Calculated properties

SiTeS (C2/m) | r2SCAN meta-GGA | formation energy per atom -0.40 eV atom⁻¹
inverse perovskite Eu3SnO | r2SCAN meta-GGA | formation energy per atom -1.74 eV atom⁻¹
Sc4AuAl3 (P4/mmm) | r2SCAN meta-GGA | formation energy per atom -0.56 eV atom⁻¹
CsVI3 (P63/mmc) | r2SCAN+rVV10 | formation energy per atom -1.26 eV atom⁻¹